First-principles data

Formula; Symmetry; Functional; Result
tetragonal Pd6GaSe2; I4mm; r2SCAN meta-GGA; average volume per atom 17.1 Å^3/atom
orthorhombic Sc6PdGa5; Cmmm; r2SCAN meta-GGA; "interband ε2 at 0.5 eV 36; interband ε2 at 0.75 eV 29; interband ε2 at 1 eV 29; interband ε2 at 1.25 eV 31; interband ε2 at 1.5 eV 28; interband ε2 at 2 eV 22"
hexagonal Y10Ga3Bi3; P-62m; r2SCAN meta-GGA; "unscreened plasma frequency 1.47 eV; Fermi-surface rms average of vF 2.25 ×10⁵ m/s; ρλ 55.4 ×10⁻¹⁶ Ω m²; lowest plasma frequency ωp 1.24 eV; ωp,max 1.58 eV; best-axis ρλ 52.4 ×10⁻¹⁶ Ω m²"
SrHfZr2N4; R3m; r2SCAN meta-GGA; "unscreened free-carrier plasma energy ħω_p 4.69 eV; minimum unscreened plasma energy over polarizations 3.86 eV; lowest bulk plasmon energy 2.23 eV; width of the transparent window on the high-energy side of the plasmon 0.31 eV; negative of the ratio of the real to the imaginary part of the permittivity at 633 nm 2.0; solar absorptance αs (opaque) 39 %"